RuPtP, thin (110)-oriented layer, t ≈ 8 Å, outermost Pt atoms replaced with Au by DFT-PBEsol => near-Fermi-level density of states (DOS, window half-width ≈ 0.2 eV) 0.574 states/eV per atom
W (space group Pm-3n), (311) surface, 5.9 Å film by r²SCAN+SOC => near-Fermi-level density of states (DOS, window half-width ≈ 0.2 eV) 0.825 states/eV per atom
BaCa<sub>2</sub>Mg<sub>2</sub>In<sub>2</sub> (space group R-3m), (11-20) face, 12.7 Å thin film by AM05 => near-Fermi-level density of states (DOS, window half-width ≈ 0.2 eV) 0.796 states/eV per atom
SrCa<sub>2</sub>Mg<sub>2</sub>Ga<sub>2</sub> (space group R-3m), (11-20) face, 7.3 Å thin film by DFT-PBEsol => near-Fermi-level density of states (DOS, window half-width ≈ 0.2 eV) 0.898 states/eV per atom
NiBiTe (space group P3m1) by r²SCAN-L => near-Fermi-level density of states (DOS, window half-width ≈ 0.2 eV) 0.421 states/eV per atom, Fermi-surface average of v<sub>F</sub> 7.013 10⁵ m/s
AgCu<sub>2</sub> (space group P-3m1), (11-20) face, 5.4 Å thin film by DFT-HSE06 => near-Fermi-level density of states (DOS, window half-width ≈ 0.2 eV) 0.238 states/eV per atom
LaRhSiN (space group P4/nmm), (100) face, 4.0 Å thin film by r²SCAN+SOC => near-Fermi-level density of states (DOS, window half-width ≈ 0.2 eV) 0.427 states/eV per atom
MgZr<sub>2</sub>, thin (10-11)-oriented layer, t ≈ 14 Å, outermost Mg atoms replaced with Cd by WC => near-Fermi-level density of states (DOS, window half-width ≈ 0.2 eV) 0.940 states/eV per atom
Ta<sub>4</sub>Co<sub>5</sub> (space group I4/mmm) by PBEsol+SOC => near-Fermi-level density of states (DOS, window half-width ≈ 0.2 eV) 0.988 states/eV per atom
Sc<sub>3</sub>Pt<sub>2</sub>Ag<sub>3</sub> (space group P-62m), (10-10) face, 6.3 Å thin film by DFT-HSE06 (remark: doubtful) => near-Fermi-level density of states (DOS, window half-width ≈ 0.2 eV) 0.534 states/eV per atom
PtAgCu<sub>5</sub>Al (space group R3m), (11-20) face, 6.2 Å thin film by vdW-DF-C09 (remark: doubtful) => near-Fermi-level density of states (DOS, window half-width ≈ 0.2 eV) 0.352 states/eV per atom
CaAuInGa (space group C2/m), (100) face, 10.4 Å thin film by DFT-HSE06 (remark: doubtful) => near-Fermi-level density of states (DOS, window half-width ≈ 0.2 eV) 0.324 states/eV per atom
NbMnIrAl (space group F-43m), (110) surface, 6.4 Å film by DFT-PBEsol => near-Fermi-level density of states (DOS, window half-width ≈ 0.2 eV) 0.687 states/eV per atom, degree of spin polarisation around E<sub>F</sub> -21.78 %, maximum spin magnetic moment on a single atom 3.053 μ_B
Fe<sub>3</sub>PtNi<sub>2</sub> (space group Cmmm), (100) face, 7.2 Å thin film by DFT (LDA) => near-Fermi-level density of states (DOS, window half-width ≈ 0.2 eV) 1.055 states/eV per atom, degree of spin polarisation around E<sub>F</sub> -67.60 %, maximum spin magnetic moment on a single atom 3.057 μ_B
NpOS (space group P4/nmm) by TM (remark: doubtful) => near-Fermi-level density of states (DOS, window half-width ≈ 0.2 eV) 1.039 states/eV per atom, degree of spin polarisation around E<sub>F</sub> 99.99 %
Fe<sub>3</sub>Al<sub>4</sub> (space group I4/mmm), (100) face, 7.4 Å thin film by HISS (remark: doubtful: the cells may be in different spin or electronic states, so their differences needn't come from the stated change) => near-Fermi-level density of states (DOS, window half-width ≈ 0.2 eV) 0.230 states/eV per atom, degree of spin polarisation around E<sub>F</sub> 40.11 %, maximum spin magnetic moment on a single atom 3.172 μ_B
Ag<sub>4</sub>Al<sub>3</sub> (space group R3m) by DFT-HSE06 (remark: doubtful) => near-Fermi-level density of states (DOS, window half-width ≈ 0.2 eV) 0.189 states/eV per atom
Pd7AlGe2 (space group I4/mmm), (100) surface, 6.0 Å film by DFT-PBEsol => near-Fermi-level density of states (DOS, window half-width ≈ 0.2 eV) 0.432 states/eV per atom
MoPtPd (space group Imm2) by r²SCAN+SOC => near-Fermi-level density of states (DOS, window half-width ≈ 0.2 eV) 0.637 states/eV per atom, Fermi-surface average of v<sub>F</sub> 4.702 10⁵ m/s
V<sub>5</sub>Ge (space group Cmmm), (010) face, 18.4 Å thin film by optB88-vdW => near-Fermi-level density of states (DOS, window half-width ≈ 0.2 eV) 1.118 states/eV per atom
LaCu<sub>2</sub>SnSb (space group P4/nmm), (110) face, 8.8 Å thin film by r²SCAN+SOC => near-Fermi-level density of states (DOS, window half-width ≈ 0.2 eV) 0.347 states/eV per atom
Ti<sub>2</sub>TaMo<sub>6</sub> (space group C2/m), (010) face, 19.8 Å thin film by r²SCAN+SOC => near-Fermi-level density of states (DOS, window half-width ≈ 0.2 eV) 0.869 states/eV per atom
RhCo4 (space group R-3m) by optB88-vdW => near-Fermi-level density of states (DOS, window half-width ≈ 0.2 eV) 1.335 states/eV per atom, degree of spin polarisation around E<sub>F</sub> -42.84 %, maximum spin magnetic moment on a single atom 1.700 μ_B
ZrAuIn, (10-10) film, about 12 Å thick (on the ordered crystal's own axes) by DFT-r2SCAN => near-Fermi-level density of states (DOS, window half-width ≈ 0.2 eV) 0.705 states/eV per atom
MgSc<sub>2</sub>Co (space group P4/mmm), (110) face, 8.8 Å thin film by HISS => near-Fermi-level density of states (DOS, window half-width ≈ 0.2 eV) 0.266 states/eV per atom, maximum spin magnetic moment on a single atom 1.591 μ_B
Sc4PtIn3 (space group P4/mmm), (110) surface, 6.8 Å film by DFT-PBEsol (remark: doubtful) => near-Fermi-level density of states (DOS, window half-width ≈ 0.2 eV) 0.879 states/eV per atom
TaNb<sub>2</sub>C<sub>3</sub> (space group P4/nmm), (100) face, 9.4 Å thin film by optB88-vdW => near-Fermi-level density of states (DOS, window half-width ≈ 0.2 eV) 0.373 states/eV per atom
ScRhCoIn (space group F-43m), (110) face, 6.6 Å thin film by DFT-HSE06 (remark: doubtful) => near-Fermi-level density of states (DOS, window half-width ≈ 0.2 eV) 0.386 states/eV per atom
TiPd, (100) film, about 11 Å thick, with Pt for the outermost Pd by DFT-PBEsol => near-Fermi-level density of states (DOS, window half-width ≈ 0.2 eV) 1.170 states/eV per atom
Ti<sub>4</sub>Fe<sub>5</sub>Ga (space group P4/mmm) by DFT-PBEsol => near-Fermi-level density of states (DOS, window half-width ≈ 0.2 eV) 0.415 states/eV per atom, VRH shear modulus G 107.3 GPa, VRH Young's modulus 275.1 GPa, C11 401.1 GPa, C12 116.8 GPa, C13 113.7 GPa
Sc<sub>2</sub>Zr<sub>3</sub>C<sub>4</sub> (space group C2/m), (110) face, 12.5 Å thin film by vdW-DF3-opt2 => near-Fermi-level density of states (DOS, window half-width ≈ 0.2 eV) 0.462 states/eV per atom
L10 VIr (space group P4/mmm), (101) face, 4.4 Å thin film by DFT-HSE06 (remark: doubtful) => near-Fermi-level density of states (DOS, window half-width ≈ 0.2 eV) 0.786 states/eV per atom